Computed values

According to WC, CdZn2HgSe3Te (Cm) has a ΔE_mix vs. Cm CdZn3Se3Te and Cm CdHg3Se3Te of 2.891 meV/atom.